When Rh3Pd3Zn3InGa2 (Cmm2) (at 4 GPa) is calculated with HSEsol, the electronic density of states near the Fermi level (within about 0.4 eV) is 0.240 states/eV per atom.
We ran SevenNet-l3i5 (machine-learned potential) on wurtzite CdTe (P63mc) (ε_biax = +2% in the (11-20) plane) and found that its energy difference ΔE with respect to the unstrained lattice is 4.607 meV per atom and its average in-plane stress (tensile positive) is 1.013 GPa.
When Pb2 Pd1 Pt2 (R-3m) is calculated with r2SCAN, the computed bandgap is 0.0 eV.
When ordered Mg0.5Zn0.5O (P63mc) is calculated with vdW-DF-C09, the average volume per atom is 12 Å³ per atom.
When In1 Pd2 Pt1 (P4/mmm) is calculated with PBEsol (remark: without LO-TO splitting), the highest Γ-point phonon frequency is 200 cm-1.
We ran PBEsol on TiAg2 (Cmcm) (on the lattice of TiCu2) (remark: doubtful) and found that its electron-phonon mass enhancement parameter λ is 0.056 and its conduction-electron mean free path at room temperature is 30.86 nm.
When Al3 In1 P2 Sb2 (Cm) is calculated with r2SCAN, the average volume per atom is 26 Å³ per atom.
When Fe1 Si1 Y1 (P4/nmm) is calculated with r2SCAN (remark: without LO-TO splitting), the highest Γ-point phonon frequency is 386 cm-1.
We ran vdW-DF-cx on Se5 Sn2 Te1 Zr1 (Cm) and found that its electronic density of states near the Fermi level (within about 0.4 eV) is 0.376 states/eV per atom.
When beta-Ga2O3 (C2/m) (-1% uniaxial strain along [010]) is calculated with r2SCAN, the energy difference ΔE with respect to the unstrained lattice is 0.953 meV per atom and the uniaxial stress (tension positive) is -2.918 GPa.
We ran HSE06 on Cu2 Fe1 In4 (I4/mmm) (remark: not the ground state) and found that its average volume per atom is 19 Å³ per atom.
We ran Stillinger-Weber (force field) on Hg1 Se3 Te1 Zn3 (P3m1) and found that its average volume per atom is 25 Å³ per atom.